Crystal	Space group	Method	Lowest optical-branch frequency at the BZ center (negative for an imaginary mode) [1/cm]
Ba2Mn2FeCoP4	C222	PBEsol	91.79